Formula & Symmetry & Case & Method & Remark & ⟨d(B–Si)⟩ (defect B, 3 neighbors, 64-site cell, 1 k-point) [angstrom] \\
\hline
zinc-blende SiGe & F-43m & B on Ge's site next to a vacancy of Si, an ordered alloy, charge -1, C3v symmetry & HSE06 at r2SCAN's lattice & the ground state's spin is unsure; another spin is lower in r2SCAN & 2.040 \\